1. fluorinated monoclinic HfO2(001) with 7.6 × 10¹⁴ bridging F atoms/cm², surface Hf atom (bonded to 4 O and 2 F, and to N of the adsorbate; 1.0 Å below the adsorbate-free surface's top heavy atom) beside intact adsorbed N2H4, coverage 0.95 per nm²: r²SCAN+rVV10 (remark: one of several forms of this termination; the surface is metastable, as it has a lower form) d_min(Hf–O) 1.94 Å, longest Hf–O bond length 2.23 Å, d_min(Hf–F) 2.09 Å, longest Hf–F bond length 2.16 Å, d(Hf–N_ads) 2.41 Å